With HSEsol, we obtain for LaAg2Al2 (#139) (at 3 GPa) a calculated electronic band gap of 0.0 eV.